Calculated properties

Calculations on interstitial O near the interface of SiO2 on the polar faces of 4H-SiC (2.0 Å into the amorphous SiO2 from interface 2, the C face, (000-1), of 4H-SiC against SiO2, bonded to 1 O + 1 Si at charge 0, bonded to 2 Si at charge -2) with TASK (remark: one site in one model; shallow levels aren't counted; its rebonding leaves an atom further out short of a bond; its depth differs with its charge) yield a stable charge with the Fermi level at the VBM of 4H-SiC of 0.00 e and a stable charge with the Fermi level at the CBM of 4H-SiC of -2 e.